{"formula": "Hf2CN(10-14) surface", "sg": "No. 166", "xc": "the study of adsorption in HSE06 (starting from r2SCAN's structures)", "ΔE_O* (HSE06) [eV]": 0.199}
{"formula": "ordered InAs0.75P0.25(102) surface", "sg": "No. 121", "xc": "the study of adsorption in HSE06 (starting from r2SCAN+rVV10's structures)", "ΔE_O* (HSE06) [eV]": 1.06, "ΔE_S* (HSE06) [eV]": 0.35, "E_ads(O) − E_ads(S) (HSE06) [eV]": 0.71}
{"formula": "AgGeSiP3", "sg": "Cm", "case": "(010) surface", "xc": "the study of adsorption in HSE06 (starting from r2SCAN's structures)", "ΔE_O* (HSE06) [eV]": 0.05}
{"formula": "TlPd2Se3", "sg": "P-3m1", "case": "(0001) surface", "xc": "the study of adsorption in HSE06 (starting from r2SCAN+rVV10's structures)", "ΔE_O* (HSE06) [eV]": 2.52, "ΔE_S* (HSE06) [eV]": 1.10, "E_ads(O) − E_ads(S) (HSE06) [eV]": 1.417}